Computed values

According to r²SCAN, orthorhombic NaMg2TcN4 (space group Pmn21, #31) has a gap slope with pressure of 21.3 meV/GPa, a calculated gap slope with log volume of -2.08 eV, a calculated least direct gap slope with log volume of -2.06 eV and a hydrostatic bulk modulus of 97.4 GPa.
At the r²SCAN level, alpha-LiAlH4 shows a gap slope with pressure of -92.0 meV/GPa, a calculated gap slope with log volume of 1.35 eV, a calculated least direct gap slope with log volume of 2.47 eV and a hydrostatic bulk modulus of 14.7 GPa.
At the r²SCAN+U level, SrGeMoO5 (space group C2/c) shows a gap slope with pressure of -9.7 meV/GPa, a calculated gap slope with log volume of 1.11 eV, a calculated least direct gap slope with log volume of 0.77 eV, a log moment slope with log volume of 0.09 and a hydrostatic bulk modulus of 114 GPa.
At the r²SCAN+U level, orthorhombic KVO(PO4) (space group P212121, #19) shows a gap slope with pressure of 9.7 meV/GPa, a calculated gap slope with log volume of -0.38 eV, a calculated least direct gap slope with log volume of -0.38 eV, a log moment slope with log volume of 0.07 and a hydrostatic bulk modulus of 39.2 GPa.
At the r²SCAN+U level, Fe7O8 (space group P-1) shows a gap slope with pressure of -7.9 meV/GPa, a calculated gap slope with log volume of 1.22 eV, a calculated least direct gap slope with log volume of 0.81 eV, a log moment slope with log volume of 0.09 and a hydrostatic bulk modulus of 155 GPa.
According to r²SCAN, Pb2O(SeO4) (space group C2/m) has a gap slope with pressure of -60.9 meV/GPa, a calculated gap slope with log volume of 2.55 eV, a calculated least direct gap slope with log volume of -0.39 eV and a hydrostatic bulk modulus of 41.8 GPa.
At the r²SCAN+U level, triclinic CaVF6 (space group P-1, #2) shows a gap slope with pressure of 1.8 meV/GPa, a calculated gap slope with log volume of -0.01 eV, a calculated least direct gap slope with log volume of -0.49 eV, a log moment slope with log volume of -0.01 and a hydrostatic bulk modulus of 5.0 GPa.
At the r²SCAN+rVV10 level, monoclinic KBiP2S7 (space group P21/c, #14) shows a gap slope with pressure of 8.9 meV/GPa, a calculated gap slope with log volume of -0.22 eV, a calculated least direct gap slope with log volume of 0.22 eV and a hydrostatic bulk modulus of 24.6 GPa.